compound & symmetry & case & theory & remark & result \\
\hline
Co-Rh compound Co$_4$Rh & I4/m & under biaxial strain of +2% in the (001) plane & DFT-PBEsol & - & D(E) averaged from about 0.2 eV below to about 0.2 eV above E$_F$ 1.287 states/eV per atom; spin polarisation near the Fermi level -56.47 %; highest spin moment of any atom 1.767 μB \\
Hf-Ru-Ir-Al compound HfRuIrAl & F$\bar{4}$3m & - & DFT-PBEsol & - & VRH shear modulus G 124.9 GPa; Young's modulus (Voigt–Reuss–Hill average) 318.2 GPa; elastic constant C$_{11}$ 405.9 GPa; elastic constant C$_{12}$ 148.6 GPa; elastic constant C$_{44}$ 122.5 GPa; ν$_{VRH}$ 0.274 \\
sodium radium phosphide (Na$_4$RaP$_2$) & R$\bar{3}$m & uniaxial [1$\bar{1}$00] strain of -2% & PET-MAD-S 1.6+D3(BJ) (machine-learned potential) & without LO-TO splitting & highest optical phonon frequency at Γ 270 1/cm \\
Ga3B2NAs4 & R3m & on the lattice of Ga3B2NP4 & DFT (r2SCAN) & doubtful: the result may have an error that comes from the set-up or the analysis & average first-shell bond length around the As site 2.095 Å \\
HfMoSn2S8 & C2/m & at 0.5 GPa & DFT-PBEsol & without LO-TO splitting & highest optical phonon frequency at Γ 338 1/cm \\
MgGeS$_3$ & R$\bar{3}$ & - & hybrid DFT (HSE06) & - & conduction-band effective mass 0.52 mₑ \\
gold selenide (Au$_5$Se) & P$\bar{6}$2m & - & hybrid DFT (HSE06) & - & D(E) averaged from about 0.2 eV below to about 0.2 eV above E$_F$ 0.134 states/eV per atom \\
Cd$_2$Hg$_4$STe$_5$ & P3m1 & [1$\bar{1}$00] axis strained by +1.5%, remaining dimensions unchanged & SOGGA & - & lowest zone-centre optic mode frequency (negative when imaginary) 14.48 1/cm \\